DFT results

bilayer TaSe2Br2 by r²SCAN+rVV10 => normal stiffness per unit area 43.0 GPa/nm, shear stiffness Ks 10.0 GPa/nm, spacing between the closest atomic planes of the two layers 2.25 Å
two-layer Al2Si2O5(OH)4 (bulk space group 1) by r²SCAN+rVV10 (remark: this method failed a lab check: normal stiffness) => normal stiffness per unit area 96.5 GPa/nm
bilayer TaSe3 by r²SCAN+rVV10 => normal stiffness per unit area 64.2 GPa/nm, shear stiffness Ks 16.3 GPa/nm, spacing between the closest atomic planes of the two layers 1.27 Å
bilayer Ni2AsTe2 by r²SCAN+rVV10 => normal stiffness per unit area 40.6 GPa/nm, shear stiffness Ks 11.1 GPa/nm, spacing between the closest atomic planes of the two layers 3.37 Å
bilayer V2CS2 by r²SCAN+rVV10 => normal stiffness per unit area 78.6 GPa/nm, shear stiffness Ks 24.5 GPa/nm, spacing between the closest atomic planes of the two layers 3.13 Å
bilayer ZrTiS4 by r²SCAN+rVV10 => normal stiffness per unit area 65.8 GPa/nm, shear stiffness Ks 18.7 GPa/nm, spacing between the closest atomic planes of the two layers 2.92 Å
bilayer CaPS3 by r²SCAN+rVV10 => normal stiffness per unit area 42.0 GPa/nm, shear stiffness Ks 9.42 GPa/nm, spacing between the closest atomic planes of the two layers 3.22 Å
bilayer LuTe3 by r²SCAN+rVV10 => normal stiffness per unit area 54.7 GPa/nm, shear stiffness Ks 14.3 GPa/nm, spacing between the closest atomic planes of the two layers 3.73 Å
bilayer RhSe by r²SCAN+rVV10 => normal stiffness per unit area 75.2 GPa/nm, shear stiffness Ks 40.5 GPa/nm, spacing between the closest atomic planes of the two layers 2.15 Å
bilayer Hf5P2Te4 by r²SCAN+rVV10 => normal stiffness per unit area 43.4 GPa/nm, shear stiffness Ks 14.2 GPa/nm, spacing between the closest atomic planes of the two layers 3.38 Å